According to WC, VNiSi in P63/mmc has a near-Fermi-level density of states (DOS, window half-width ≈ 0.4 eV) of 0.982 states/eV per atom.
According to rSCAN, hexagonal AlAg in P-6m2, No. 187 (3/3 SL) has a near-Fermi-level density of states (DOS, window half-width ≈ 0.4 eV) of 0.314 states/eV per atom.
At the vdW-DF level, orthorhombic TaTiIr₁₀ in Pmmm, No. 47 (1/1 SL) shows a near-Fermi-level density of states (DOS, window half-width ≈ 0.4 eV) of 0.766 states/eV per atom.
At the r2SCAN level, MgCd2Al in Cmcm (remark: doubtful: the k-mesh, or the interpolation on it, may be too coarse) shows a near-Fermi-level density of states (DOS, window half-width ≈ 0.4 eV) of 0.317 states/eV per atom.
According to PBEsol, Mn2Pd4SiGe in Amm2 (1 + 1 superlattice) has a near-Fermi-level density of states (DOS, window half-width ≈ 0.4 eV) of 0.442 states/eV per atom, a DOS spin polarization near EF of -23.59 % and a maximum local spin moment of 3.799 Bohr magnetons.
According to PBEsol, monoclinic Mo₂W₂Ir₂PtAg in Pm, No. 6 (2/2 SL) has a near-Fermi-level density of states (DOS, window half-width ≈ 0.4 eV) of 0.572 states/eV per atom.
According to PBEsol, VO₂(R) has a near-Fermi-level density of states (DOS, window half-width ≈ 0.4 eV) of 0.547 states/eV per atom, a DOS spin polarization near EF of 68.09 % and a maximum local spin moment of 0.859 Bohr magnetons.
At the PBEsol level, tetragonal VCoSi₂ in P4/nmm, No. 129 shows a near-Fermi-level density of states (DOS, window half-width ≈ 0.4 eV) of 0.711 states/eV per atom and an ω_max(Γ) of the simulation cell of 424.3 1/cm.
At the LDA level, rhombohedral Ta₃W₃Au₂ in R-3, No. 148 (2/2 SL) shows a near-Fermi-level density of states (DOS, window half-width ≈ 0.4 eV) of 0.916 states/eV per atom.
At the PBEsol level, ZrTa3Al2 in Fmm2 shows a near-Fermi-level density of states (DOS, window half-width ≈ 0.4 eV) of 0.542 states/eV per atom.
According to TM, HfTiW4N2 in P4mm (1 + 1 superlattice) has a near-Fermi-level density of states (DOS, window half-width ≈ 0.4 eV) of 0.576 states/eV per atom.
According to LDA, MoAsP in Pca21 (2 + 2 superlattice) has a near-Fermi-level density of states (DOS, window half-width ≈ 0.4 eV) of 0.257 states/eV per atom.